First-principles data

r2SCAN predicts that a sheet of NaCN4H3O (Pmma) (1 layer) has an ionization potential (IP) of 6.77 eV.
HSE06 gives In4AlP4As(100) (I-4m2, No. 119) (thickness t = 6.2 Å) an ionization potential (IP) of 5.46 eV.
HSE06 gives CuGa2AsSe2(100) (Cmc21, No. 36) (thickness t = 11.9 Å) an ionization potential (IP) of 5.04 eV.
TASK gives Cs2Sb2Al2O7(10-10) (P-3m1, No. 164) (thickness t = 9.9 Å) an ionization potential (IP) of 3.43 eV.
HSE06 gives Rb2PdSSe(100) (Cmc21, No. 36) (thickness t = 7.4 Å) an ionization potential (IP) of 3.05 eV.
r2SCAN predicts that the (100) surface of K2PdS2 (Pbam) (6.8 Å film) has an ionization potential (IP) of 2.74 eV.
HSE06+D3(BJ) predicts that a sheet of InGa5Te4S2 (Cm) (2 layers) (remark: doubtful) has an ionization potential (IP) of 5.68 eV.
PBEsol predicts that a slab cut parallel to the (11-20) plane of KYbS2 (ca. 8 Å thick, outermost potassium exchanged for sodium) (remark: 4f levels left out) has an ionization potential (IP) of 4.92 eV.